Calculated properties

r2SCAN ΔSCF gives an O atom (neighbours Ga at 1.90 Å (which has 5 O), Zn at 1.98 Å (4 O), Zn at 2.05 Å (4 O), In at 2.19 Å (5 O)) in amorphous InGaZnO₄ cooled from the melt at 270 K/ps (quenched sample no. 1, free of defects) (remark: not checked against measurements; a learned potential made the glass) a core-level O 1s binding-energy shift (relative to its element's mean in the defect-free film) of 0.02 eV.